First-principles data

We ran r²SCAN+rVV10 on Ga-substituted Mo(110) with 25% Ga in the first atomic layer (remark: the added element's arrangement is assumed) and found that its d-band center of surface-layer Mo relative to the Fermi level is -0.10 eV.